Simulation summary

DFT-HSE06 run on AgCdInS3 (space group Cc) finished: calculated electronic band gap = 1.68 eV
r2SCAN+rVV10 run on tetragonal cerium dicarbide (space group I4/mmm) finished: E_f = -0.31 eV/atom; vs lab value: formation enthalpy -97.1 kJ/mol, or -0.335 eV/atom (tetragonal, 298 K)
DFT-r2SCAN run on Sr2ZnTeO6 (space group P21/c) finished: E_f = -2.23 eV/atom
DFT-HSE06 run on ordered Hf0.125Zr0.875O2 (space group P1) finished: calculated electronic band gap = 5.52 eV
DFT-HSE06 run on Ba4MgSi2N6 (space group Fddd) finished: calculated minimum direct band gap = 2.71 eV, calculated band gap including spin-orbit coupling = 2.56 eV
DFT-r2SCAN run on Sr8Ta15SbO48 (space group P1), (1-10) surface plane finished: E_surf = 1.27 J/m²
DFT-r2SCAN run on Zr4BN2 (space group C2/m), (001) surface, slab: large finished: H adsorption energy (r2SCAN) = -1.504 eV
r2SCAN+rVV10 run on tetragonal bismuth oxychloride (space group P4/nmm) finished: magnetization M = 0.00 μ_B/atom
DFT-HSE06 run on NiPt15Se16 (space group Fmmm) finished: calculated electronic band gap = 0.89 eV
r2SCAN+rVV10 run on Cu4TiTe4 (space group I-42m) finished: shear modulus G = 29 GPa, elastic modulus = 75 GPa
r2SCAN+rVV10 run on WAs2Te2O10 (space group C2/c) finished: magnetization M = 0.00 μ_B/atom
DFT-r2SCAN run on Al3SiCN3 (space group P3m1), (0001) surface plane (remark: may be polar) finished: E_surf = 3.49 J/m²
r2SCAN+rVV10 run on SrPd2Bi2 (space group P21/m) finished: volume per atom = 25.2 Å³/atom
DFT-r2SCAN run on Gd3Y5O12 (space group P1), He interstitial defect finished: interstitial helium binding energy = -0.63 eV, relaxation volume of one He interstitial = 2.0 Å³, change in total magnetic moment of the cell on adding one He atom = 0.00 μ_B
the study of adsorption in HSE06+D4 (starting from r2SCAN's structures) run on Y2AuGe (space group Amm2), (111) surface plane finished: O adsorption energy (HSE06+D4) = -1.70 eV
DFT-r2SCAN run on TaVO5 (space group Pnma), (010) surface, on: anion finished: H adsorption energy at an anion site = -1.08 eV
r2SCAN+rVV10 run on Cd4TeSe3 (space group Pmm2), (001) surface finished: E_surf = 0.54 J/m²
DFT-r2SCAN run on Hf3Al3C5 (space group P63/mmc), single chlorine impurity atom finished: heat of solution of chlorine on the carbon sublattice = 1.33 eV, solution energy of Cl on the C site at saturation = 3.69 eV, relaxation volume of Cl on the C site = 11.0 Å³
r2SCAN+D4 run on Ac4N3 (space group R-3m) finished: bulk modulus B0 = 68 GPa
DFT-r2SCAN run on Mo4N3 (space group Imm2), single platinum impurity atom finished: enthalpy of dissolution per Pt atom = 1.82 eV, solution energy of Pt at the solubility limit = 2.52 eV, ΔV per Pt atom = 2.3 Å³
optB86b-vdW run on nitronium hexafluoroantimonate (space group Cmmm) finished: volume per atom = 13.8 Å³/atom
DFT-r2SCAN run on Y4Mo4O11 (space group Pbam), (010) surface finished: E_surf = 1.58 J/m²
DFT-HSE06 run on lithium magnesium orthosilicate (space group Pc) finished: calculated minimum direct band gap = 7.04 eV
r2SCAN+rVV10 run on ordered Hf0.5Zr1.5N (space group Amm2) finished: E_f = -1.43 eV/atom